DFT results

formula & symmetry & method & bulk modulus [GPa] \\
\hline
KVP2S7 & C2 & DFT (r2SCAN) & 20 \\